Stillinger-Weber (force field) predicts that rhombohedral Cd1 Hg1 S2 (R3m, rhombohedral) has a bulk modulus of 65 GPa.